{"compound": "α-cristobalite SiO2(101) with 4.9 single silanols per nm²", "system": "those unreacted O-H bonds that were held in place (4 per cell) around the step O-H* + Mo(NtBu)2(NMe2)2 → O-Mo(NtBu)2(NMe2)* + HNMe2, 1.6 nm² cell", "method": "finite-field PBEsol", "remark": "not checked against measurements; the product may have lower forms; each bond is taken as a local mode", "summed infrared intensity of their stretches (after the step, field normal to the surface) [km/mol]": 13}